an O-O dimer formed by self-trapped holes (peroxide, defect charge +2) in a-InGaZnO4 (on atoms within a few Å of an O site at the top of the valence band, originally bonded to Zn at 1.89 Å, Zn at 1.98 Å, Zn at 2.00 Å, Zn at 2.00 Å, Fermi level at the conduction band minimum, against the perfect film) was studied in DD-PBE0 (remark: a learned potential made the glass; not checked against measurements, and a related check on crystals missed; one site in one model), where its formation energy in charge state +2 equals 3.98 eV.